A Zn atom (neighbours O at 1.93, 2.02 and 2.05 Å; H at 1.59 Å; nearest metal In at 2.82 Å; 1.59 Å from the defect) at an O vacancy holding two H (charge 0; as two H on metals; the missing O was bonded to 1 Ga and 3 Zn; nearest metals Zn at 1.9 Å, Zn at 2.0 Å, Zn at 2.5 Å, Ga at 3.2 Å and Zn at 3.3 Å) in amorphous InGaZnO_x (In/Ga/Zn molar ratio 2/1/3) was studied in LAK ΔSCF on r2SCAN geometries (remark: not checked against measurements; a learned potential made the glass), where its core-level Zn 2p binding-energy shift (relative to its element's mean in the defect-free film) equals -0.09 eV.